Calculated properties

Ga3Al2As3Bi2 (space group R3m) by MACE-MPA-0 (machine-learned potential) (remark: without LO-TO splitting) → highest phonon wavenumber at q = 0 (without LO–TO splitting) 333 cm⁻¹